r²SCAN predicts that V$_{4}$Cr$_{3}$Mo$_{2}$ (space group Cm) has a mean distance from Mo to its 8 nearest neighbours of 2.573 Å and a mean distance from Cr to its 8 nearest neighbours of 2.551 Å.
rev-vdW-DF2 predicts that CaMgP2TeSe5 (space group P1) (remark: doubtful) has a hole mass (harmonic mean over directions) of 0.622 m_e.
r²SCAN predicts that the P$_\text{O}$ defect (site 2 of 3) in Sr$_{2}$Sn$_{3}$O$_{8}$ (space group C2/m) (1 out of 16) has a net spin moment of the cell of 1 μB and a largest spin moment on one atom of 0.546 μB.
HSE06 predicts that the Si$_\text{N}$ defect (site 1 of 3) in InGa$_{3}$Al$_{2}$N$_{6}$ (space group C2) (1 out of 18) (remark: doubtful) has a theoretical widest gap near the Fermi level of 1.062 eV.